amorphous In2O3, H atom (of a hydroxyl; nearest O at 0.978 and 2.04 Å; its O has In at 2.16 Å (which has 5 O), In at 2.43 Å (6 O), In at 2.44 Å (6 O)) at interstitial H (charge -1; as a hydroxyl; nearest metals In at 2.7 Å, In at 2.7 Å, In at 2.8 Å, In at 3.0 Å and In at 3.1 Å)
functional: HSE06 on r²SCAN geometries
remark: such values missed their lab check, which had only other elements; a learned potential made the glass; it may ionize in a larger cell; metals trap two of the electrons, and in HSE06 such forms are almost never as stable as charge +1
²H quadrupole coupling constant C_Q: 0.258 MHz
asymmetry parameter η of the electric field gradient tensor: 0.05